First-principles data

## NH3* dissociation into NH2* + H* on the Ru(0001) surface at an acac coverage of 1.9 nm⁻², 1.59 nm² cell, acac: acetylacetonate
harmonic transition-state theory on RPBE//rev-vdW-DF2 results
remark: the barrier may be too high, as the path starts above the reactants' lowest state; any barrier to entering the layer is left out
common logarithm of the reaction probability per surface collision from the gas phase at 300 °C, layer blocking not included: -10.8

## elementary step MoCl5* → MoCl4* + Cl* on H-covered Mo(110) with 5.3 preadsorbed H atoms per nm², 1.12 nm² surface supercell
harmonic transition-state theory on r2SCAN+rVV10//rev-vdW-DF2 results
remark: the same calculation in rev-vdW-DF2 missed its lab check on clean surfaces' barriers; may be too fast, as any rise to the separated fragments isn't counted; further bonds break past the saddle
common logarithm of the reaction probability per surface collision from the gas phase at 300 °C, layer blocking not included: 0.0